Calculated properties

crystal	symmetry	case	method	remark	result
freestanding (112)-oriented tetragonal HfO2 (P42/nmc) thin film with a thickness of 8 cation layers	-	indexed with a = 3.6 Å, b = 3.6 Å, c = 5.2 Å, 1 × (O → NH) per 36 Å² on each surface	r2SCAN+rVV10	not checked against measurements; it may have no barrier to the lower form; only metastable	mean N–cation bond distance, N with 4 cation neighbors, film interior 2.12 Å; mean Bader charge of N bound to 4 cations inside the film -1.64 e
clean Pt(111)	-	C atom (in CH3; bonded to 3 H, and to Pt of the surface) of the adsorbed product of the step InMe3 → InMe2* + Me*, coverage 0.94 × 10¹⁴ cm⁻²	r2SCAN+rVV10	the program warned about the relaxation's electronic state; the product may have lower forms	C–H bond length 1.09 Å; C–Pt bond length to the surface 2.05 Å; z coordinate relative to the highest non-hydrogen atom of the slab without adsorbate 2.3 Å
Ge(100)-(2×1) with the dangling bond of every dimer atom saturated by one H	-	In atom (in C2H6In; bonded to 2 C, and to Ge of the surface) of the adsorbed product of the step Ge-H* + InMe3 → Ge-InMe2* + CH4, coverage 0.78 × 10¹⁴ cm⁻²	PBEsol ΔSCF on r2SCAN+rVV10 geometries	its lab check passed, but had no case like this; its calibration, in a metal, may not carry over; the product may have lower forms	BE(In 3d5/2) relative to E_vac of the surface prior to adsorption (single-line experimental calibration) 449.11 eV
Ga-Zn-O in the amorphous phase (Ga:Zn at. ratio 2:1)	-	Ga atom (bonded to 4 O; 3.29 Å from the defect) at an O vacancy holding two H (charge +2; as one H on metal and a hydroxyl; the missing O was bonded to 2 Ga and 2 Zn; nearest metals Ga at 1.9 Å, Zn at 1.9 Å, Ga at 2.4 Å, Zn at 2.5 Å and Zn at 3.3 Å)	LAK on r2SCAN geometries	such values missed their lab check; a learned potential made the glass	⁷¹Ga C_Q 30.0 MHz
H_i in a-In-Sn-O (In:Sn = 5:1)	-	N = 155 atoms, sample 3, EF − E_CBM = 0, with respect to ½H2	r²SCAN	a learned potential made the glass; not checked against measurements	minimum formation energy among the sites for charge +1 -1.85 eV; ΔEf(q = -1) at the lowest-energy site, with q = -1 limited to the hydride 1.05 eV; formation energy of a hydroxyl with two nearby trapped electrons at the most stable site in charge state -1 0.13 eV
cubic beryllium selenide (BeSe)	No. 216	fully relaxed (111)[-1-12] shear deformation	HSE06 on r2SCAN geometries	on a coarse k-mesh that may miss the band edges	band-gap energy at the highest point of the r2SCAN stress–strain curve 2.02 eV
ordered Hf0.5Zr0.5O2	No. 7	fluorine-gallium pair (FO–GaHf), polar orthorhombic phase, Hf and Zr in alternate (001) planes, charge +1, spin 1/2, on the O site with 2 Hf and 1 Zr at a mean 2.11 Å, about C1 symmetry, nucleus: Zr with 7 O at 2.02 to 2.37 Å, 2.37 Å from the atom with the most spin	DD-PBE0 on HSE06 geometries	a lower, rearranged state exists	quadrupole interaction constant eQV_zz/h for zirconium-91 -45.1 MHz; Voronoi spin population of the atom -0.009 electrons
amorphous In-Ga-Zn oxide (In:Ga:Zn = 2:3:1)	-	Ga atom (bonded to 5 O; 3.65 Å from the defect) at interstitial H (charge +1; as a hydroxyl; nearest metals Ga at 2.5 Å, Zn at 2.6 Å, Zn at 2.8 Å, In at 2.9 Å and In at 2.9 Å)	r²SCAN	such values missed their lab check; a learned potential made the glass	⁷¹Ga C_Q -10.9 MHz; asymmetry parameter η of the electric field gradient tensor 0.26
NbAs	I41md	free-standing 1.81 nm thick (112) film, 16 atomic layers, unlike faces with the top one Nb-terminated, 300 K, current along [11-1]	RPBE on rescaled r2SCAN geometries	not checked against measurements; functionals differ widely on its moments	ballistic electrical conductance per unit width with a rigid -0.2 eV shift of the Fermi level 2.53 G₀/nm; ballistic electrical conductance per unit width with a rigid -0.1 eV shift of the Fermi level 2.44 G₀/nm; ballistic electrical conductance per unit width with a rigid +0.1 eV shift of the Fermi level 3.10 G₀/nm; ballistic electrical conductance per unit width with a rigid +0.2 eV shift of the Fermi level 3.80 G₀/nm
gaseous SnCl3(OSiMe3)	-	name: trichloro(trimethylsiloxo)tin	binary-encounter-Bethe (BEB) theory on G0W0 levels//ωB97X-D3(BJ)	this method missed its lab check	total electron ionization (EI) cross-section maximum 27.3 Å²
rutile germanium(IV) oxide	-	gold-for-germanium substitution (AuGe)	r²SCAN	this charge state isn't settled	closest gold–oxygen distance, charge state +1 1.96 Å; magnitude of the Au displacement from its lattice site for defect charge +1 0.00 Å; closest gold–oxygen distance, charge state 0 1.98 Å; magnitude of the Au displacement from its lattice site for defect charge 0 0.00 Å; closest gold–oxygen distance, charge state -1 2.06 Å; magnitude of the Au displacement from its lattice site for defect charge -1 0.00 Å
gas-phase insertion reaction of SiCl2 with Ta(CH3)3Cl2 giving Ta(SiCl2CH3)(CH3)2Cl2	-	-	CCSD(T)//ωB97X-D3(BJ)	the same calculation in ωB97M-V missed its lab check on transition metals' reaction enthalpies	ΔH of reaction at 298 K -166.4 kJ mol⁻¹